thermal ALD cycle W(CO)<sub>6</sub> → purge → SiCl<sub>4</sub> → purge → H<sub>2</sub> → purge for WSi<sub>2</sub> on Si-terminated WSi<sub>2</sub>(112) of the tetragonal phase, doses: 10 Pa for 2 s then 100 Pa for 10 s then 100 Pa for 10 s, with 5 s purges by a mean-field microkinetic model on r²SCAN+rVV10//rev-vdW-DF2 (worse than guessing on published processes) (remark: this model missed its lab check; growth from the precursor alone may be false; the model has no sink for the precursor's carbon, so any that stays limits growth; self-limited growth, off the film's composition, with solid WC favoured) -> net Si deposition per ALD cycle at 300 °C 0.00 atoms/nm², net W deposition per ALD cycle at 300 °C 1.9 atoms/nm²
thermal ALD of TiSi2 on Si-terminated C54-TiSi2(111) from Ti(CH3)2Cp2, then SiH3N(CH3)2, doses: 10 Pa for 2 s then 100 Pa for 10 s, with 5 s purges by a mean-field microkinetic model on rev-vdW-DF2 (worse than guessing on published processes) (remark: this model missed its lab check; the model has no sink for the precursor's carbon, so any that stays limits growth; saturation is unsure, as dense layers rebuild the surface; no growth of TiSi2, with solid SiC favoured; that may be false, as this functional puts deposition too far uphill) -> net Si deposition per ALD cycle at 100 °C 0.00 atoms/nm², net Ti deposition per ALD cycle at 100 °C 0.00 atoms/nm², net Si deposition per ALD cycle at 200 °C 0.00 atoms/nm², net Ti deposition per ALD cycle at 200 °C 0.00 atoms/nm², net Si deposition per ALD cycle at 300 °C 0.00 atoms/nm², net Ti deposition per ALD cycle at 300 °C 0.00 atoms/nm²